r²SCAN+rVV10 gives a substitutional tantalum impurity at the scandium site (site 2 of 2) in Pd₁₂ZrSc₃ (P4/mmm) (1 in every 6 substituted) an electronic DOS in a window of about ±0.4 eV centered on the Fermi energy of 0.355 states/eV per atom.

hybrid DFT (HSE06) gives a neutral Si vacancy in Mo2CSi (P-6m2) (36-atom cell) an electronic DOS in a window of about ±0.4 eV centered on the Fermi energy of 0.397 states/eV per atom.

BEEF-vdW predicts that a substitutional lithium impurity at the silver site in ZnAg₄La (F4̄3m) (1 in every 16 substituted) has an electronic DOS in a window of about ±0.4 eV centered on the Fermi energy of 0.467 states/eV per atom.

hybrid DFT (HSE06) gives a substitutional hafnium impurity at the silver site in AgTi₂ (I4/mmm) (1 in every 9 substituted) an electronic DOS in a window of about ±0.4 eV centered on the Fermi energy of 0.524 states/eV per atom.